Calculated properties

We ran harmonic transition-state theory on RPBE//rev-vdW-DF2 on cyclo[C(CCH3)CCHCHCH]* → cyclo[C(CCH3)CCCHCH]* + H* on Ni/Si-terminated NiSi(111) and found that its base-10 logarithm of the forward reaction rate constant in s⁻¹ at 200 °C is 5.1, its base-10 logarithm of the forward reaction rate constant in s⁻¹ at 300 °C is 6.5, its base-10 logarithm of the forward reaction rate constant in s⁻¹ at 400 °C is 7.5 and its base-10 logarithm of the per-site reverse rate constant in s⁻¹ at 300 °C and unit coverages is 3.0. When the reaction H2* → 2 H* on Rh(111) precovered with 3.0 CH2CHCH2 per nm² (1.01 nm² cell) is calculated with harmonic transition-state theory on r²SCAN+rVV10//rev-vdW-DF2 (remark: the same calculation in rev-vdW-DF2 missed its lab check on clean surfaces' barriers; an adsorbed state may be short-lived; it may split as it lands; the slab's lower magnetic state isn't used), the base-10 logarithm of the forward reaction rate constant in s⁻¹ at 200 °C is 13.0, the base-10 logarithm of the forward reaction rate constant in s⁻¹ at 300 °C is 13.0 and the base-10 logarithm of the forward reaction rate constant in s⁻¹ at 400 °C is 13.0. When CH3CH(a) → CH2CH(a) + H(a) on the Al-terminated (110) face of Al3Ta is calculated with harmonic transition-state theory on rev-vdW-DF2 (remark: this method missed its lab check on barriers), the base-10 logarithm of the forward reaction rate constant in s⁻¹ at 200 °C is 0.8, the base-10 logarithm of the forward reaction rate constant in s⁻¹ at 300 °C is 2.9, the base-10 logarithm of the forward reaction rate constant in s⁻¹ at 400 °C is 4.3 and the base-10 logarithm of the per-site reverse rate constant in s⁻¹ at 300 °C and unit coverages is 8.3. We ran harmonic transition-state theory on optB88-vdW//rev-vdW-DF2 on the reaction CH2C(C)CH* → CH2CC* + CH* on Al-terminated RuAl(100) precovered with 1.9 tmm per nm² (1.07 nm² cell, tmm: trimethylenemethane) (remark: the same calculation in rev-vdW-DF2 missed its lab check on clean surfaces' barriers; the barrier may be far too high, as the path may not begin at the reactant's lowest pose) and found that its base-10 logarithm of the forward reaction rate constant in s⁻¹ at 200 °C is -1.5, its base-10 logarithm of the forward reaction rate constant in s⁻¹ at 300 °C is 1.2, its base-10 logarithm of the forward reaction rate constant in s⁻¹ at 400 °C is 3.0 and its base-10 logarithm of the per-site reverse rate constant in s⁻¹ at 300 °C and unit coverages is 0.9. When the surface reaction Ta(NH2)(HI)* → Ta(NH2)* + HI* on the N termination of ε-phase TaN(10-11) is calculated with harmonic transition-state theory on r²SCAN+rVV10//rev-vdW-DF2 (remark: the same calculation in rev-vdW-DF2 missed its lab check on barriers), the base-10 logarithm of the forward reaction rate constant in s⁻¹ at 200 °C is 10.1, the base-10 logarithm of the forward reaction rate constant in s⁻¹ at 300 °C is 10.7, the base-10 logarithm of the forward reaction rate constant in s⁻¹ at 400 °C is 11.2 and the base-10 logarithm of the per-site reverse rate constant in s⁻¹ at 300 °C and unit coverages is 9.3. When the reaction N2H4* → 2 NH2* on Mo(110) precovered with 8.0 O per nm² (1.12 nm² cell) is calculated with harmonic transition-state theory on optB88-vdW//rev-vdW-DF2 (remark: the same calculation in rev-vdW-DF2 missed its lab check on clean surfaces' barriers), the base-10 logarithm of the forward reaction rate constant in s⁻¹ at 200 °C is 7.8, the base-10 logarithm of the forward reaction rate constant in s⁻¹ at 300 °C is 8.7, the base-10 logarithm of the forward reaction rate constant in s⁻¹ at 400 °C is 9.4 and the base-10 logarithm of the per-site reverse rate constant in s⁻¹ at 300 °C and unit coverages is -10.6. We ran harmonic transition-state theory on r²SCAN+rVV10//rev-vdW-DF2 on the surface step CH3C(C)C(C)CH2* + O* → CH3C(C)C(C)CH* + OH* on the (10-11) face of ruthenium (remark: the same calculation in rev-vdW-DF2 missed its lab check on barriers) and found that its log10(k_f/s⁻¹) at 200 °C, per site at unit coverages is -5.0, its log10(k_f/s⁻¹) at 300 °C, per site at unit coverages is -1.8, its log10(k_f/s⁻¹) at 400 °C, per site at unit coverages is 0.4 and its base-10 logarithm of the per-site reverse rate constant in s⁻¹ at 300 °C and unit coverages is 2.3. We ran harmonic transition-state theory on rev-vdW-DF2 on the reaction TiI4* + AlCl3* → AlCl3I* + TiI3* on Al-terminated γ-TiAl(110) (remark: this method missed its lab check on barriers; an adsorbed state has a lower form, perhaps behind a barrier; DFT didn't follow the whole path) and found that its log10(k_f/s⁻¹) at 200 °C, per site at unit coverages is 10.9, its log10(k_f/s⁻¹) at 300 °C, per site at unit coverages is 11.1 and its log10(k_f/s⁻¹) at 400 °C, per site at unit coverages is 11.2. When dissociation of adsorbed N2 into 2 adsorbed N atoms on Ir(211) at a F precoverage of 11.0 nm⁻² (surface cell area 1.09 nm²) is calculated with harmonic transition-state theory on rev-vdW-DF2 (remark: this method missed its lab check on clean surfaces' barriers; the layer rearranges into a higher form than its reference, and a lower one may exist; the barrier may be too high, as the path starts above the reactants' lowest state), the base-10 logarithm of the forward reaction rate constant in s⁻¹ at 200 °C is -9.7, the base-10 logarithm of the forward reaction rate constant in s⁻¹ at 300 °C is -6.0, the base-10 logarithm of the forward reaction rate constant in s⁻¹ at 400 °C is -3.3 and the base-10 logarithm of the per-site reverse rate constant in s⁻¹ at 300 °C and unit coverages is 9.5. We ran harmonic transition-state theory on rev-vdW-DF2 on the reaction Cu(acac)2* → Cu(acac)* + acac* on Al-terminated θ-CuAl2(001) precovered with 15.9 Al per nm² (1.83 nm² cell, acac: acetylacetonate) (remark: this method missed its lab check on clean surfaces' barriers; a bond is so stretched that an adsorbate may be little more than its pieces; an adsorbed state may be short-lived; it may split as it lands; the saddle is mainly another motion than the bond's breaking; may be too fast, as any rise to the separated fragments isn't counted) and found that its base-10 logarithm of the forward reaction rate constant in s⁻¹ at 200 °C is 12.2, its base-10 logarithm of the forward reaction rate constant in s⁻¹ at 300 °C is 12.3 and its base-10 logarithm of the forward reaction rate constant in s⁻¹ at 400 °C is 12.3. We ran harmonic transition-state theory on RPBE//rev-vdW-DF2 on the elementary step CH3CH* → CH2CH* + H* at the Al/Rh-terminated (110) surface of RhAl and found that its base-10 logarithm of the forward reaction rate constant in s⁻¹ at 200 °C is 7.2, its base-10 logarithm of the forward reaction rate constant in s⁻¹ at 300 °C is 8.2, its base-10 logarithm of the forward reaction rate constant in s⁻¹ at 400 °C is 8.9 and its base-10 logarithm of the per-site reverse rate constant in s⁻¹ at 300 °C and unit coverages is 5.8. We ran harmonic transition-state theory on RPBE//rev-vdW-DF2 on PF3(a) → PF2(a) + F(a) on the Si-terminated (111) face of NiSi2 (remark: the reactant is unbound in this method, so this means little) and found that its base-10 logarithm of the forward reaction rate constant in s⁻¹ at 200 °C is 3.4, its base-10 logarithm of the forward reaction rate constant in s⁻¹ at 300 °C is 4.9 and its base-10 logarithm of the forward reaction rate constant in s⁻¹ at 400 °C is 6.0. We ran harmonic transition-state theory on rev-vdW-DF2 on the reaction NH* + O* → OH* + N* on Ni(111) (remark: this method missed its lab check on barriers) and found that its log10(k_f/s⁻¹) at 200 °C, per site at unit coverages is -2.1, its log10(k_f/s⁻¹) at 300 °C, per site at unit coverages is 0.6, its log10(k_f/s⁻¹) at 400 °C, per site at unit coverages is 2.5 and its base-10 logarithm of the per-site reverse rate constant in s⁻¹ at 300 °C and unit coverages is 4.7. We ran harmonic transition-state theory on r²SCAN+rVV10//rev-vdW-DF2 on the reaction CH3NHC* → CH3NC* + H* on Cu(111) (remark: the same calculation in rev-vdW-DF2 missed its lab check on barriers) and found that its base-10 logarithm of the forward reaction rate constant in s⁻¹ at 200 °C is -0.2, its base-10 logarithm of the forward reaction rate constant in s⁻¹ at 300 °C is 2.1, its base-10 logarithm of the forward reaction rate constant in s⁻¹ at 400 °C is 3.8 and its base-10 logarithm of the per-site reverse rate constant in s⁻¹ at 300 °C and unit coverages is -0.9. When the *Al(CH3CH(CH2)CH3)2 + *ScBr3 → *Al(CH3CH(CH2)CH3)2Br + *ScBr2 step over the Al–Sc-terminated Al3Sc (111) facet is calculated with harmonic transition-state theory on RPBE//rev-vdW-DF2 (remark: no saddle was found on the path), the log10(k_f/s⁻¹) at 200 °C, per site at unit coverages is 2.6, the log10(k_f/s⁻¹) at 300 °C, per site at unit coverages is 4.6, the log10(k_f/s⁻¹) at 400 °C, per site at unit coverages is 6.0 and the base-10 logarithm of the per-site reverse rate constant in s⁻¹ at 300 °C and unit coverages is 12.7. We ran harmonic transition-state theory on optB88-vdW//rev-vdW-DF2 on TiBr* → Ti* + Br* on Si-terminated TiSi2(111) in the C54 structure (remark: the same calculation in rev-vdW-DF2 missed its lab check on barriers) and found that its base-10 logarithm of the forward reaction rate constant in s⁻¹ at 200 °C is 1.4, its base-10 logarithm of the forward reaction rate constant in s⁻¹ at 300 °C is 3.5, its base-10 logarithm of the forward reaction rate constant in s⁻¹ at 400 °C is 4.8 and its base-10 logarithm of the per-site reverse rate constant in s⁻¹ at 300 °C and unit coverages is 13.0.